- Ga(NH2)F2 in C222_1, orthorhombic: HSE06+D3 formation enthalpy -1.52 eV/atom
- PdTe5Se3 in P3m1: r2SCAN+rVV10 formation enthalpy -0.10 eV/atom